Formula	Symmetry	Method	Average volume per atom [Å3/atom]
Rb2NbSeCl5	#107	PET-MAD-S 1.6 (machine-learned potential)	29.1
Ti3Co2Ga	#123	MS-B86bl	13.9